First-principles data

1. gas-phase reaction YCp2Me → YCp2 + Me: a collision-limit estimate on r2SCAN-D4//PBE0-D3(BJ) (remark: not checked against measurements) maximum possible log10 k∞ at 200 °C, k∞ in s⁻¹ -11.9, maximum possible log10 k∞ at 300 °C, k∞ in s⁻¹ -6.7, maximum possible log10 k∞ at 400 °C, k∞ in s⁻¹ -3.1
2. clean GaAs(001)-β2(2×4), neutral Zn atom on Ga's site, 2.55 nm² cell: RPBE//r2SCAN+rVV10 (remark: r2SCAN+rVV10 missed its lab check; a carrier lies partly on the slab's underside; may include the trapping of the dopant's carrier) segregation energy from the sixth atomic layer to the second atomic layer (a fourfold site) (negative if favourable) 0.21 eV, segregation energy from the sixth atomic layer to the second atomic layer (a threefold site) (negative if favourable) -0.11 eV, segregation energy to the 4th atomic layer from the 6th (negative = energetically favored) -0.02 eV
3. amorphous In-Ga-Zn oxide (In:Ga:Zn = 5:1:3), O atom (bonded to 4 Zn; 3.95 Å from the defect) at interstitial H (charge -1; as H on metal; nearest metals In at 1.8 Å, Zn at 1.9 Å, In at 2.7 Å, Zn at 2.8 Å and Zn at 3.6 Å): HSE06 on r2SCAN geometries (remark: such values missed their lab check; a learned potential made the glass; usually not the lowest form at this charge) ¹⁷O quadrupole coupling constant (C_Q) 3.34 MHz
4. amorphous In-Ga-Zn oxide (In:Ga:Zn = 2:1:2), O atom (bonded to 1 Ga and 2 Zn; 3.55 Å from the defect) at an O vacancy (charge 0; the missing O was bonded to 1 In and 2 Ga; nearest metals Ga at 1.2 Å, In at 1.9 Å, Ga at 2.1 Å, Ga at 3.3 Å and Zn at 3.4 Å): r2SCAN (remark: such values missed their lab check; a learned potential made the glass; it may ionize in a larger cell) ¹⁷O quadrupole coupling constant (C_Q) 5.28 MHz, quadrupolar asymmetry parameter ηQ 0.43